Simulation summary

With DFT-PBEsol, we obtain for Ba2YTaO6 [C2/m] a volume of 14.8 A^3/atom.
Calculations on SrAu2Cd [R-3m] with DFT (LDA) yield a volume of 23.3 A^3/atom.